Within B2GP-PLYP-D3(BJ)//ωB97X-D3(BJ), the gas-phase dissociative ionization e⁻ + MoCl(NMe2) → MoCl⁺ + NMe2 + 2 e⁻ (remark: not checked against measurements) is found to have a thermodynamic energy threshold E_thr at 0 K of 11.18 eV.
the gas-phase ion-pair formation e⁻ + GeMe2(NMe2) → GeMe2⁺ + NMe2⁻ + e⁻ was studied in B2GP-PLYP-D3(BJ)//ωB97X-D3(BJ) (remark: not checked against measurements), where its thermodynamic energy threshold E_thr at 0 K equals 9.44 eV.
the gas-phase dissociative ionization e⁻ + Ni(CO)3(SMe2) → Ni(CO)2(SMe2) + CO⁺ + 2 e⁻ was studied in PBE0-D3(BJ)//ωB97X-D3(BJ) (remark: not checked against measurements), where its thermodynamic energy threshold E_thr at 0 K equals 15.10 eV.
the gas-phase dissociative ionization e⁻ + SiEtF2 → SiEtF⁺ + F + 2 e⁻ was studied in CCSD(T)//ωB97X-D3(BJ) (remark: not checked against measurements), where its thermodynamic energy threshold E_thr at 0 K equals 13.79 eV.
the gas-phase dissociative ionization e⁻ + CMe4 → tBu⁺ + CH3 + 2 e⁻ (parent molecule: neopentane) was studied in ωB97M-V//ωB97X-D3(BJ), where its thermodynamic energy threshold E_thr at 0 K equals 10.28 eV.
the gas-phase dissociative electron attachment e⁻ + HfCl3(NEt2) → HfCl3 + NEt2⁻ was studied in r2SCAN-D4//ωB97X-D3(BJ) (remark: not checked against measurements), where its thermodynamic energy threshold E_thr at 0 K equals 3.42 eV.
the electron-induced loss of a singly charged bromine cation from gas-phase RuBr(CO)2 leaving neutral Ru(CO)2 and 2 free electrons was studied in B2GP-PLYP-D3(BJ)//ωB97X-D3(BJ) (remark: not checked against measurements), where its thermodynamic energy threshold E_thr at 0 K equals 14.91 eV.
the gas-phase dissociative electron attachment e⁻ + SbMe2(iPr) → SbMe2⁻ + iPr was studied in r2SCAN-D4//ωB97X-D3(BJ) (remark: not checked against measurements), where its thermodynamic energy threshold E_thr at 0 K equals 1.21 eV.